First-principles data

Task: estimate the r2SCAN, from the optical spectrum result for Li5Sn (space group P6/mmm).
Answer: Drude plasma energy ħω_p 4.51 eV

Task: estimate the r2SCAN, from the optical spectrum result for Zr2BBr2 (space group P-3m1).
Answer: Drude plasma energy ħω_p 3.58 eV